Simulation summary

formula, space group, method, largest clamped Pockels coefficient r [pm/V], clamped n³r in the best direction [pm/V], largest clamped n³r over the permittivity along the field [pm/V]
K2NbO3(OH), Cm, "at 0 K, r²SCAN", 75.03, 557.1, 15.79